Computed values

According to B3LYP-D4/C-PCM with 12 explicit outer waters, the uncharged aqueous species [ReO2(C6H6O7)(OH)(H2O)] (octahedral, singlet, ligand bound by 1 alcohol O and 1 carboxyl O, protonated at carboxyl O ×2; ligand, in any protonation state: citrate) (remark: a species may have a lower form) has a mean bond length from Re to the ligand's alcohol O of 1.926 Å, a mean bond length from Re to the ligand's carboxyl O of 2.151 Å, a mean bond length from Re to oxo of 1.708 Å, a mean bond length from Re to hydroxide of 1.836 Å, a mean bond length from Re to water of 2.222 Å and a number of hydrogen bonds donated to the outer waters of 4.